Calculated properties

Co$_{2}$Ni$_{3}$Si$_{10}$ (space group I4/mmm) by DFT (PBEsol) -> V/N 12.7 Å^3/atom